At the r2SCAN+rVV10 level, the ligand transfer F* + HCl → Cl* + HF, which hands Cl to a top Si atom (originally bonded to 3 O and 1 F) on alpha-cristobalite SiO2 (101) surface bearing 4.9 F per square nanometre (1.63 nm² cell) shows a zero-point energy correction to the activation barrier, relative to the adsorbed state of -0.03 eV, a ZPVE correction to the saddle-point energy relative to isolated reactants of 0.00 eV, a zero-point energy contribution to the adsorption energy prior to reaction of 0.03 eV and a zero-point vibrational energy correction to the overall reaction energy, separated reactants to separated products of 0.03 eV.
According to r2SCAN+rVV10, the etch step (*Si)3Si(NH2) + HF(g) → (*Si)2SiF(NH2) + *SiH (HF breaking the Si-Si back bond) on Si(111):H (1 H per top Si) (1.15 nm² cell) has a ΔZPE‡ (relative to the adsorbed state) of -0.15 eV, a ΔE_ZPE of the transition state vs. separated reactants of -0.05 eV, a zero-point contribution to the adsorption energy of the reactant of 0.1 eV and a zero-point vibrational energy (ZPVE) contribution to the reaction energy from isolated reactants to product of 0.04 eV.
According to r2SCAN+rVV10, the reaction H2(g) + Cl* → H* + HCl(g) (exchange with a surface group; the two bonds swap partners) at a surface Ge atom next to Si on Si(001) surface with a 2×1 surface unit cell and Cl termination (2.36 nm² cell) (remark: other bonds change too) has a ΔZPE‡ (transition state minus adsorbed state) of 0.05 eV, a ΔE_ZPE of the TS with respect to the separated reactants of 0.09 eV and a zero-point vibrational energy (ZPVE) correction to the reaction energy between separated reactants and separated products of 0.08 eV.
At the r2SCAN+rVV10 level, the etch step (*Ge)(*GeH)GeF2 + HCl(g) → (*Ge)GeClF2 + *GeH2 (HCl breaking the Ge-Ge chain bond; once the site has reacted with 1 HF) on Ge(110):H (1 H per top Ge) (1.36 nm² cell) shows a ΔZPE‡ (relative to the adsorbed state) of -0.11 eV, a ΔE_ZPE of the transition state vs. separated reactants of -0.06 eV, a zero-point contribution to the adsorption energy of the reactant of 0.05 eV and a zero-point vibrational energy (ZPVE) contribution to the reaction energy from isolated reactants to product of 0.05 eV.
At the r2SCAN+rVV10 level, the reaction BCl3 → BCl2* + Cl* (dissociative adsorption) on clean (111) surface of Rh (0.99 nm² cell) (remark: r2SCAN+rVV10's magnetism here may be an artefact) shows a ΔZPE‡ (transition state minus adsorbed state) of -0.02 eV, a ΔE_ZPE of the TS with respect to the separated reactants of -0.03 eV, a ZPE contribution to the adsorption energy of the precursor state before reaction of 0.00 eV and a zero-point correction to ΔE_rxn, from the separated reactants to the product of -0.02 eV.
According to r2SCAN+rVV10, the reaction H* + H* → H2(g) (recombinative desorption) at two neighbouring atoms of a step's edge (Si-H and Si-H) on H-terminated 4H-SiC(000-1) with bilayer steps (2.62 nm² cell) has a ZPE correction to Ea of -0.14 eV.
According to r2SCAN+rVV10, the reaction Mg(C5H5)2(g) + NH2* → NH(MgC5H5)* + C5H6(g) (exchange with a surface group; the two bonds swap partners) at a surface Ga atom on H-terminated GaN(0001) apart from the reaction site (H on three top atoms in four, a neighbouring Ga bears H, 1.05 nm² cell) (remark: the surface rearranged as it relaxed) has a zero-point correction to the activation barrier (from an intermediate) of -0.19 eV, a ΔE_ZPE of the TS with respect to the separated reactants of -0.17 eV, a ZPE contribution to the adsorption energy of the precursor state before reaction of 0.02 eV and a zero-point vibrational energy (ZPVE) correction to the reaction energy between separated reactants and separated products of -0.07 eV.
According to r2SCAN+rVV10, the reaction O-H* + ZnEt2 → O-ZnEt* + C2H6 (first ligand exchange) on non-crystalline InGaZnO4 with 6.9 surface OH per nm² (1.16 nm² cell) (remark: one patch of a glass that a learned potential made) has a ΔZPE‡ (transition state minus adsorbed state) of -0.11 eV, a ΔE_ZPE of the TS with respect to the separated reactants of -0.11 eV, a ZPE contribution to the adsorption energy of the precursor state before reaction of 0.01 eV and a zero-point vibrational energy (ZPVE) correction to the reaction energy between separated reactants and separated products of 0.00 eV.
At the r2SCAN+rVV10 level, the ligand transfer F* + Hacac → acac* + HF, which hands acac to a top Al atom (originally bonded to 2 O and 2 F) on amorphous Al2O3 film surface carrying 7.2 fluorine atoms per nm² (1.11 nm² cell) (remark: one patch of a glass that a learned potential made; the surface is metastable, as it has a lower form) shows a zero-point energy correction to the activation barrier, relative to the adsorbed state of -0.14 eV, a ZPVE correction to the saddle-point energy relative to isolated reactants of -0.05 eV, a zero-point energy contribution to the adsorption energy prior to reaction of 0.09 eV and a zero-point vibrational energy correction to the overall reaction energy, separated reactants to separated products of -0.04 eV.
According to r2SCAN+rVV10, the reaction OH* + aniline → NHPh* + H2O (surface group's replacement) on hydroxylated monoclinic ZrO2(-111) surface with a bridging OH density of 4.5 nm⁻² (1.33 nm² cell) has a ΔZPE‡ (transition state minus adsorbed state) of -0.14 eV, a ΔE_ZPE of the TS with respect to the separated reactants of -0.07 eV and a ZPE contribution to the adsorption energy of the precursor state before reaction of 0.08 eV.